| Compound | Space group | System | Functional | Remark | Result |
|---|---|---|---|---|---|
| otherwise H-passivated (110) surface of Ge | - | band of the Ge-H stretch of GeH bonded to three Ge (2 modes per cell) beside the reacting site before the step BH3(g) → BH2* + H* (at two bonded surface atoms (bare Ge and bare Ge)), in-plane cell area of 1.4 nm² | PBEsol | not checked against measurements | infrared intensity per cell for polarization perpendicular to the surface 29 km/mol |
| amorphous oxide with a metal composition of In:Ga:Zn = 5:1:3 | - | O atom (bonded to 3 In and 1 Ga; 3.96 Å from the defect) at interstitial H (charge -1; as H on metal; nearest metals In at 1.8 Å, In at 1.9 Å, Zn at 2.7 Å, Zn at 3.4 Å and In at 3.4 Å) | HSE06 on r²SCAN geometries | such values missed their lab check; a learned potential made the glass; usually not the lowest form at this charge; includes a lasting rearrangement of the glass | ¹⁷O C_Q -3.22 MHz |
| gaseous Ge(SiH3)2 | - | name: bis(silyl)germanium | binary-encounter-Bethe (BEB) theory on G0W0 levels//ωB97X-D3(BJ) | not checked against measurements | position of the maximum in the electron ionisation cross-section 53 eV |
| amorphous In-Ga oxide (In:Ga = 3:1) | - | O atom (bonded to 3 In; 2.44 Å from the defect) at an O vacancy holding two H (charge +2; as one H on metal and a hydroxyl; the missing O was bonded to 3 In and 1 Ga; nearest metals Ga at 2.0 Å, In at 2.1 Å, In at 2.2 Å, In at 2.4 Å and In at 3.6 Å) | r2SCAN | such values missed their lab check; a learned potential made the glass | ¹⁷O C_Q 4.03 MHz; EFG tensor asymmetry 0.80 |
| free-standing θ-Al2O3(001) slab (C2/m) with 6 cation layers | - | 2 HCl adsorbed per side per 34 Å², (2×1) surface unit cell, indices of the 11.8 × 2.9 × 5.6 Å bulk cell | r²SCAN+rVV10 | not checked against measurements; sensitive to the arrangement of H | change in ionization potential relative to the bare film (from the bulk VBM, averaged over both surfaces) -1.85 eV |
| amorphous In-Ga oxide (In:Ga = 2:1) | - | O atom (bonded to 1 In and 2 Ga; 3.24 Å from the defect) at an O vacancy (charge 0; the missing O was bonded to 1 In and 2 Ga; nearest metals In at 1.8 Å, Ga at 1.8 Å, Ga at 2.7 Å, Ga at 3.0 Å and In at 3.6 Å) | r2SCAN | such values missed their lab check; a learned potential made the glass; the structure isn't a minimum in HSE06; it may ionize in a larger cell | ¹⁷O C_Q 5.54 MHz; EFG tensor asymmetry 0.65 |
| rutile SnO2 | P42/mnm | Ir on Sn's site, charge +2, spin 1/2, about D2h symmetry | r²SCAN on HSE06 geometries | - | total spin population on the Ir atoms 0.52 electrons; total spin population on the O atoms 0.47 electrons; total spin population on the Sn atoms 0.00 electrons |
| N adatom on Mo(100) | - | 1.3 nitrogen atoms per square nanometre, energetically most favourable site | r²SCAN+rVV10 on rescaled rev-vdW-DF2 geometries | the same calculation in rev-vdW-DF2 missed its lab check on pure metals; run without spin, though it may be magnetic | ΔE_N = E(N*) + (3/2) E(H2, gas) − E(*) − E(NH3, gas) -1.48 eV |
| amorphous oxide with a metal composition of In:Ga:Zn = 5:1:6 | - | metal with a share of the trapped electrons at an O vacancy (charge 0) | r2SCAN | such values missed their lab check, which had only other elements; a learned potential made the glass; some sites may ionize in a larger cell; some sites include a lasting rearrangement of the glass | mean absolute nuclear quadrupole coupling constant C_Q of indium-115 across the 3 sites with 5 bonded oxygen neighbours 203 MHz |
| amorphous ternary oxide containing gallium and zinc in a mole ratio of 1 to 1 | - | O atom (bonded to 1 Ga and 2 Zn; 3.26 Å from the defect) at an O vacancy with one H 3.9 Å away (charge -1; as H on metal; the missing O was bonded to 3 Ga; the metals nearest to the vacant site are Ga at 1.3 Å, Ga at 1.5 Å, Zn at 1.8 Å, Zn at 3.2 Å and Zn at 3.3 Å) | LAK on r²SCAN geometries | such values missed their lab check; a learned potential made the glass; metals trap two of the electrons | ¹⁷O C_Q 5.23 MHz |
| Zn-Zr codoped zincblende Al0.75Sc0.25N with 4.17% and 4.17% of the cations replaced, respectively | - | zero pressure, one Al32Sc12Zr2Zn2N48 SQS | HSE06 on r²SCAN+rVV10 geometries | not checked against measurements | valence band edge relative to the wurtzite VBM, with levels aligned at the anions 0.14 eV; shift of the conduction band minimum from its wurtzite-phase value, referenced to the anions -0.39 eV |
| clean (100) surface of TiN | - | C atom (in CH3; bonded to 3 H, and to Ti of the surface) of the adsorbed product of the step GaMe3 → GaMe2* + Me*, at a coverage of 0.86/nm² | r²SCAN on r²SCAN+rVV10 geometries | the program warned about the relaxation's electronic state; the product may have lower forms | ground-state partial charge on C from Bader analysis -0.41 e; Bader atomic charge q(C) in the core-hole final state, hole charge counted -1.21 e; number of electrons gained by the adsorbate on core-hole formation from Bader analysis, which overestimates the charge transfer 0.53 |
| TiB2 | P6/mmm | interstitial Ga | r2SCAN | not checked against measurements; may not be converged with the cell's size; it pushes an atom of B off its site | solution energy of Ga relative to bulk Ga 9.32 eV |
| the third intermediate in the aqueous cleavage of the Si-N bond of SiF3-NHSiH3 (a cluster model of silicon nitride) by HF | - | 6 further explicit waters, etchant at 1 mol/L, associative path; at this point: adduct | B3LYP-D4/C-PCM | - | Si–N distance to the leaving group 1.958 Å; new Si–O bond length 1.836 Å; angle between the newly bound group and the leaving group at the reaction center 89 ° |
| bare, unpassivated (001) surface of the monoclinic polymorph of HfO2 | - | Cl atom (bonded to Hf, and to Hf of the surface; one of 2 alike) of intact adsorbed HfCl4, at a coverage of 0.95/nm² | PBEsol ΔSCF on r²SCAN+rVV10 geometries | not checked against measurements; the surface is metastable, as it has a lower form; partly dissociated, with a bond stretched by over 18%; a bond of the surface opens | ΔBE(Cl 2p3/2) vs. Cl bonded to Hf in HfCl4(g) -1.90 eV |
| the gas-phase protolysis SiHCl3 + (CH3)3CNH2 → SiHCl2NHC(CH3)3 + HCl | - | - | transition-state theory with Eckart tunneling on PW6B95-D3(BJ)//ωB97X-D3(BJ) | the same calculation in ωB97M-V missed its lab check on rates | log₁₀[k∞(100 °C)/(cm³ molec⁻¹ s⁻¹)] -20.0; log₁₀[k∞(200 °C)/(cm³ molec⁻¹ s⁻¹)] -19.1; log₁₀[k∞(300 °C)/(cm³ molec⁻¹ s⁻¹)] -18.5; log₁₀[k∞(400 °C)/(cm³ molec⁻¹ s⁻¹)] -18.0 |
| the reaction Ir(MeCp)(cod)* + O* → Ir(cod)* + cyclo[C(CH3)(O)CHCHCHCH]* on Ir(111) precovered with 7.4 O per nm² | - | 1.61 nm² cell, cod: 1,5-cyclooctadiene | r²SCAN+rVV10//rev-vdW-DF2 | the same calculation in rev-vdW-DF2 missed its lab check on clean surfaces' barriers; includes a transfer of charge that depends on the cell, and is probably overstated; the barrier may be too high, as the path starts above the reactants' lowest state; the path may rise further; only an estimate, as no saddle converged | activation barrier with respect to the separately adsorbed reactants 2.82 eV |
| supported Rh_5 cluster on bare hex-La2O3(0001) | - | no reaction with the surface | PBEsol | the same calculation in r2SCAN+rVV10 missed its lab check | E(heaped or upright) − E(flat-lying) -1.02 eV |
| added fluorine atom in amorphous TaC | - | single supercell, lowest-energy position, d(Ta) = 2.20, 2.20, 2.21 Å | r2SCAN | a most stable site has a host atom moved to another place, and a lower one may have been missed; a learned potential made the glass | lowest of the three F vibrational frequencies with host atoms fixed 157 cm⁻¹; intermediate of the three vibrational eigenfrequencies of the F atom in a static host 313 cm⁻¹; F vib. freq. (highest of 3, fixed host) 423 cm⁻¹ |
| the gas-phase protolysis MoOCl4 + CH3SH → MoO(CH3S)Cl3 + HCl | - | - | PBE0-D3(BJ)//ωB97X-D3(BJ) | the same calculation in ωB97M-V missed its lab check on activation energies | ΔH‡(298 K) relative to separated reactants on the singlet surface -2.6 kJ/mol |
| α-cristobalite SiO2(101) surface with 4.9 single silanols/nm² | - | etch step (*O)3SiF + Cl2(g) → (*O)2SiClF + *OCl (Cl2 breaking the Si-O back bond), simulation cell of 1.63 nm² | r²SCAN+rVV10 | charges from the smooth valence density | total Bader charge of the gas-derived atoms at the transition state -0.41 e; net Bader charge on the atoms originating from the gas, with the products adsorbed -0.52 e |
| cubic Y2O3 | - | Ca-for-Y substitution (CaY), charge 0, spin 1/2, on the Y site with 6 O at a mean 2.28 Å, about C1 symmetry, nucleus: O with 3 Y at 2.24 to 2.28 Å and 1 Ca at 2.37 Å, 2.96 Å from the atom with the most spin | DD-PBE0 on HSE06 geometries | a lower, rearranged state exists | ¹⁷O Fermi contact term -3.03 MHz; A_dip(¹⁷O) (A∥ = A_iso + 2A_dip) -4.45 MHz; nuclear quadrupole coupling constant of ¹⁷O 0.91 MHz; Voronoi spin population of the atom 0.024 electrons |
| GaF3(01-12) + 1 GaF3 unit | - | reaction Ga* + F* + HI(g) → GaI* + HF(g) at the added Ga atom (originally bonded to 6 F), surface area of 2.01 nm² per cell | rev-vdW-DF2//r²SCAN+rVV10 | not checked against measurements | energy of reaction for ligand uptake -0.55 eV |
| cubic Mo3Si | Pm-3n, No. 223 | Sn-for-Mo substitution (SnMo) | RPBE on r²SCAN geometries | not checked against measurements | Sn impurity formation energy, referenced to bulk Sn and bulk Mo 3.22 eV |
| interstitial C near the interface of SiO2 on 4H-SiC(1-100) | - | 1.0 Å into the amorphous SiO2 from interface 1, bonded to 1 C + 1 O at charge +2, bonded to 1 O at charge -2 | r2SCAN | one site in one model; includes a wider rearrangement of the stack; its rebonding leaves an atom further out short of a bond; the same calculation in HSE06 missed its lab check | disproportionation energy U_eff for 2 D^q → D^(q+1) + D^(q−1), q = +1 1.92 eV; disproportionation energy U_eff for 2 D^q → D^(q+1) + D^(q−1), q = 0 1.18 eV; disproportionation energy U_eff for 2 D^q → D^(q+1) + D^(q−1), q = -1 0.66 eV |
| N2H4* + CH3O* → CH3OH* + NH2NH* on HfN(100) (Hf/N termination) | - | - | harmonic transition-state theory on RPBE//rev-vdW-DF2 | - | log10 of the reverse rate constant in s⁻¹ at 300 °C, per site at unit coverages 11.9 |
| isolated Sb adatom at the A step of stepped Hf(0001) (square microfacet) | - | - | transition-state theory on r²SCAN+rVV10 with PBEsol's prefactor | this method missed its lab check on barriers; the slab's magnetism may be an artefact | hopping rate per path for step descent at 25 °C 0.0029 s⁻¹; hopping rate per path for step descent at 100 °C 2.6 s⁻¹; hopping rate per path for step descent at 250 °C 6000 s⁻¹; hopping rate per path for step descent at 400 °C 440000 s⁻¹ |
| Ru(acac)3* → Ru(acac)2* + acac* on Al-precovered Ru(0001) (13.2 Al/nm²) | - | 1.59 nm² cell, acac: acetylacetonate | optB88-vdW//rev-vdW-DF2 | the same calculation in rev-vdW-DF2 missed its lab check on clean surfaces' barriers; the surface itself rearranges; the search may have missed a lower arrangement of the layer; DFT didn't follow the whole path; the clean surface's value is doubtful | coverage-induced shift of the transition-state energy from its clean-surface value, both relative to the gas phase 0.33 eV |
| 4H-SiC | P63mc | C on Si's site next to O on C's site, 4H polytype, charge +1, spin 1/2, on the hexagonal site of C and the quasi-cubic site of Si, about Cs symmetry, nucleus: Si with 4 C at 1.88 to 1.91 Å, 2.68 Å from the atom with the most spin | PBEsol on HSE06 geometries | - | Voronoi spin population of the atom 0.037 electrons |
| amorphous oxide with a metal composition of In:Ga:Zn = 3:2:1 | - | O atom (bonded to 2 In and 2 Ga; to 2 In and 1 Ga without the defect; 3.13 Å from the defect) at an O vacancy holding one H (charge -1; as H on metal; the missing O was bonded to 2 In, 1 Ga and 1 Zn; nearest metals Zn at 1.8 Å, Ga at 2.0 Å, In at 2.2 Å, In at 2.6 Å and In at 3.3 Å) | r2SCAN | not checked against measurements; a learned potential made the glass; it may ionize in a larger cell; metals trap two of the electrons, and in HSE06 such forms are almost never as stable as charge +1; includes a lasting rearrangement of the glass; without the cell's charged background, about 0.2 eV higher per unit of positive charge; with the core hole its sign may differ | initial-state O 1s core-level binding energy shift relative to the O average in the defect-free film 0.16 eV; initial-state chemical shift of the O 1s XPS binding energy from the same atom's defect-free value 0.24 eV |
| substitutional Sb on the Ru site in amorphous Ru50Zr50 | - | mean value over the sites sampled | r2SCAN | this method missed its lab check; a learned potential made the glass; some hops differ from the host atom's; sites were chosen for an easy hop of the host's atom | vacancy-hop activation energy relative to Ru self-diffusion (migration barrier difference minus binding energy) -0.19 eV |
| reaction TiCl4(g) + 6 SiH2I2(g) → TiSi2(s) + 4 SiClI3(g) + 6 H2(g) | - | - | rev-vdW-DF2 | this method missed its lab check, putting depositions too far uphill | reaction energy (electronic) -0.29 eV; free energy of reaction, ΔGr, at 200 °C and a partial pressure of 1 bar for each gas -1.48 eV; free energy of reaction, ΔGr, at 300 °C and a partial pressure of 1 bar for each gas -1.69 eV; free energy of reaction, ΔGr, at 400 °C and a partial pressure of 1 bar for each gas -1.92 eV |